Within r²SCAN, Ga1 La3 Ru1 (Pnma) is found to have an average La Bader charge of 1.05 e, an average Ru Bader charge of -1.70 e and an average Ga Bader charge of -1.45 e.
Ag1 Al3 La2 Pt4 (P-4m2) was studied in r²SCAN, where its optical reflectivity R at 450 nm equals 42 %, its optical reflectivity R at 550 nm equals 48 %, its optical reflectivity R at 633 nm equals 59 % and its optical reflectivity R at 650 nm equals 59 %.
Br2 Ca1 N2 (C2/m) was studied in r²SCAN+rVV10 shifted to the HSE06 gap, where its photon energy at which the direct absorption coefficient reaches 1 μm⁻¹ equals 6.62 eV, its calculated energy difference ΔE (absorption onset minus band gap) equals 0.32 eV, its photon energy at which the direct absorption coefficient reaches 10 μm⁻¹ equals 6.72 eV, its α at 589 nm (direct transitions only) equals 0.00 per μm and its ideal solar conversion efficiency of a 0.5 micron thick PV cell without phonon-assisted absorption equals 0.0 %.
Within r²SCAN, Ba2 O6 Sr1 W1 (P21/c) is found to have a r²SCAN bandgap excluding SOC of 3.39 eV.
Dy2 Er1 Li3 S6 (C2/m) was studied in r²SCAN, where its average electron effective mass equals 0.47 m0.
Within r²SCAN, Al2 Si4 Sr3 (C2/m) (remark: metallic, and in good metals electrons carry most of the heat) is found to have a bulk/shear modulus ratio of 1.39, a longitudinal elastic wave velocity (v_l) of 5.86 km/s, a transverse sound velocity of 3.55 km/s, an average sound velocity of 3.92 km/s, a T_D of 404 K and an amorphous limit of the lattice thermal conductivity of 0.86 W/mK.
Within r²SCAN+rVV10, Br7 Ca2 Rb3 (I4/mmm) is found to have an average volume of rubidium atoms by Bader partitioning of 31.8 Å^3, an average volume of calcium atoms by Bader partitioning of 13.0 Å^3 and an average volume of bromine atoms by Bader partitioning of 43.8 Å^3.
Ca1 Ge2 Mn2 (I4/mmm) was studied in r²SCAN, where its real part of the dielectric constant at a wavelength of 633 nm equals 17 and its imaginary part of the dielectric constant at a wavelength of 633 nm equals 18.
Within r²SCAN, Cs2 F6 Ga1 Rb1 (Fm-3m) is found to have a r²SCAN bandgap excluding SOC of 7.20 eV.
Within r²SCAN, Ag1 Cu1 Sb1 (F-43m) is found to have a nearest-neighbour bond length d(Cu–Ag) of 2.67 Å and a nearest-neighbour bond length d(Cu–Sb) of 2.67 Å.
Within r²SCAN, Mg5AgIn2 (Imm2) is found to have an average volume of magnesium atoms by Bader partitioning of 9.1 Å^3, an average volume of silver atoms by Bader partitioning of 40.5 Å^3 and an average volume of indium atoms by Bader partitioning of 42.4 Å^3.
Hf1 Ru3 Ta2 (P4/mmm) was studied in r²SCAN, where its magnetic moment per atom equals 0.17 μB per atom.
C3 In1 V4 (P63/mmc) was studied in r²SCAN, where its abs. cross section per particle volume (small sphere in water, 400–700 nm) equals 12 μm²/μm³ and its abs. cross section per particle volume (small sphere in water, 700–1350 nm) equals 3.1 μm²/μm³.
Eu3Co2In15 (P4/mbm) was studied in r²SCAN, where its N(E_F) equals 0.43 per eV per atom.
Within r²SCAN+rVV10, Bi5 O9 Sr1 (P1) is found to have an average electron effective mass of 12.00 m0.
Within r²SCAN+rVV10, Cu3 I2 O6 Te2 (C2/m) is found to have an effective mass of holes in the b direction of 1.4 m0, a valence-band hole effective mass at an angle of 6° to a of 3.3 m0 and a hole effective mass at 6 degrees from the direction perpendicular to the ab plane of 12 m0.